Simulation summary

DFT-HSE06 predicts that monoclinic ordered Sc₀.₁Ga₀.₁Al₀.₈N (#8) has an energy of mixing ΔE_mix (reference states: GaAl₄N₅ and ScAl₄N₅, both in space group Imm2) of 3.953 meV/atom.